Computed values

Calculations on the Pt_Ga defect in wurtzite GaN (charge 0, spin 3/2, about C3v symmetry, nucleus: Ga with 4 N at 1.94 to 1.95 Å, 3.22 Å from the atom with the most spin, mean of 3 alike) with DD-PBE0 on HSE06 geometries (remark: the isotropic part lacks core polarization) yield a ⁶⁹Ga isotropic hyperfine coupling of -2.11 MHz and an axial hyperfine coupling constant b of ⁶⁹Ga (with A∥ = a + 2b) of 0.85 MHz.